Calculated properties

VReCl6 in P312, no. 149; r2SCAN; magnetisation μ_0M computed with the r²SCAN functional: 0.00 T
KOsCl6 in F-43m, no. 216; r2SCAN; magnetisation μ_0M computed with the r²SCAN functional: 0.00 T
NaTl3VCl6 in R-3m, no. 166; r2SCAN; magnetisation μ_0M computed with the r²SCAN functional: 0.00 T
MnOsSi in Pnma, no. 62; r2SCAN; magnetisation μ_0M computed with the r²SCAN functional: 0.00 T
TlVCl3 in P63/mmc, no. 194; r2SCAN; magnetisation μ_0M computed with the r²SCAN functional: 0.00 T
Rb2MnCl4 in I4/mmm, no. 139; r2SCAN; magnetisation μ_0M computed with the r²SCAN functional: 0.00 T
AgFeF4 in Cmcm, no. 63; r2SCAN; magnetisation μ_0M computed with the r²SCAN functional: 0.00 T
PbMn4O5 in R-3m, no. 166; r2SCAN; magnetisation μ_0M computed with the r²SCAN functional: 0.00 T